crystal, space group, method, result
tetragonal Ir2Mg2Sr, "I4/mmm, tetragonal", HSE, theoretical band gap with spin-orbit coupling 0.00 eV
cubic Cu4MnMg, "F-43m, cubic", r²SCAN, shear modulus 49.8 GPa; Young's modulus 131 GPa; Poisson ratio 0.31; density 6.83 g/cm³; hydrostatic bulk modulus 115 GPa; universal anisotropy index 0.36